DFT results

- NbOI<sub>2</sub>-type phase of monolayer NbOI<sub>2</sub>, at +4% strain along the halogen-bridged axis with the other axis held, uniform polarization reversal at fixed lattice, s is the path length over all atoms: r²SCAN+rVV10 (remark: not checked against measurements) energy change from the starting configuration at s = 0.04 Å 2.3 meV per 8-atom cell, energy change from the starting configuration at s = 0.07 Å 6.9 meV per 8-atom cell, energy change from the starting configuration at s = 0.11 Å 9.8 meV per 8-atom cell, energy change from the starting configuration at s = 0.16 Å 5.3 meV per 8-atom cell, energy change from the starting configuration at s = 0.2 Å 3.1 meV per 8-atom cell